InAl2B2As5 [R3m] by HSE06 -> theoretical smallest valence-to-conduction band gap at the same k-point 0.154 eV
tetragonal TaTi3CN3 [P4mm] by PBEsol -> mean atomic volume 9.8 Å³/atom